Computed values

compound; case; method; shortest Zn-Cu distance from the solute [Å]; Bader charge of the Zn solute [e]; Voronoi volume of the Zn solute [Å³]
Zn at the Σ7 twist grain boundary on the (111) plane of fcc Cu; most stable site, one solute atom per 1.16 nm²; r2SCAN meta-GGA; 2.36; 0.24; 12.1